Computed values

1. Ge3TeSe8 (R-3m), on the lattice of Sn3TeSe8: HSE12 calculated bandgap 0.00 eV
2. K2Se (Pnma): hybrid DFT (HSE06) calculated bandgap 2.88 eV
3. Li2S3Si (Cmc2_1, No. 36): rMGGAC calculated bandgap 3.91 eV
4. TiCrN2 (C2/m): r2SCAN+rVV10 calculated bandgap 0.00 eV
5. InB3N4 (Cm), -1% biaxial strain in the (001) plane: DFT (LDA) calculated bandgap 0.44 eV
6. Sb2SeZn (R3m, No. 160): GAM calculated bandgap 0.20 eV
7. AlAs2Ga3P2 (Fmm2, No. 42), strained +5.4% in shear between [010] and [001]: hybrid DFT (HSE06) calculated bandgap 1.59 eV
8. S2Te2TiW (P-6m2, No. 187), -2% uniaxial deformation along [11-20]: hybrid DFT (HSE06) calculated bandgap 0.00 eV
9. BiCd2P3Si2 (C2, No. 5): HISS calculated bandgap 1.46 eV
10. AlLaLiZn2 (Imm2, No. 44): HSE12s calculated bandgap 0.00 eV
11. AlGaSe4Sr (Ama2, No. 40), with the lattice vectors of BaAlGaSe4: DD-RSH-CAM calculated bandgap 4.17 eV
12. CoGeNb (F-43m, No. 216): hybrid DFT (HSE06) calculated bandgap 1.65 eV
13. MoRu2W (Pmmm, No. 47), with the lattice vectors of WMoPt2: hybrid DFT (HSE06) calculated bandgap 0.00 eV
14. Br4KNaTl2 (P2/m, No. 10): DFT (r2SCAN) calculated bandgap 3.39 eV
15. Ga4S5Se3 (P1, No. 1): DFT (r2SCAN) calculated bandgap 1.26 eV
16. MgSSeTe2Zn3 (Pmm2, No. 25): hybrid DFT (HSE06) calculated bandgap 2.03 eV
17. S5Sn2 (C2/m, No. 12): hybrid DFT (HSE06) calculated bandgap 1.37 eV
18. Al2InN4Sc (P2/m, No. 10), ε_biax = +2% in the (001) plane: hybrid DFT (HSE06) calculated bandgap 3.09 eV
19. SrCaBr4 (Cmmm), on the lattice of SrCaCl4: hybrid DFT (HSE06) calculated bandgap 5.74 eV
20. δ-NOTa, ε_biax = -1.5% in the (001) plane: optB88-vdW calculated bandgap 1.62 eV; vs experiment: unstrained NOTa (phase not stated): band gap 2.4 eV (approximate)
21. BaS6Ta2 (P-31m, No. 162): HSE12s calculated bandgap 2.38 eV
22. B2BiKO6 (R-3, No. 148): hybrid DFT (HSE06) calculated bandgap 3.12 eV
23. Al2O6SnZn (P-3m1, No. 164), with the lattice vectors of CdAl2SnO6: HSEsol calculated bandgap 0.44 eV
24. Pb2Ti3O8 (C2/m), +1.5% biaxial strain in the (010) plane: r2SCAN+rVV10 calculated bandgap 2.09 eV